Computed values

| Formula | Space group | Case | Theory | Result | experimental value |
|---|---|---|---|---|---|
| cadmium tin phosphide (CdSnP2) | P-4m2 | - | DFT (LDA) | reflectance at 589 nm 32.98 %; refractive index at 589 nm 3.490; extinction coefficient at 589 nm 0.817; refractive index at 193 nm 1.094; extinction coefficient at 193 nm 2.476 | CdSnP2 (chalcopyrite, I-42d): refractive index 3.1 (at 1600 nm) |
| PtNi3Si2 | P-6m2 | at 3 GPa | DFT-PBEsol | density of states within about 0.2 eV of the Fermi level 0.546 states/eV per atom | - |